DFT results

| Crystal | Symmetry | System | Theory | Result |
|---|---|---|---|---|
| tetragonal K₃AuI₂ (potassium gold iodide) | I4/mmm | - | HISS+SOC | bulk elastic modulus 11 GPa |
| monoclinic ordered CdGeAs₀.₅P₁.₅ | C2 | [100] axis strained uniaxially by +1% | DD-r2SCANH | computed lowest direct bandgap 1.325 eV |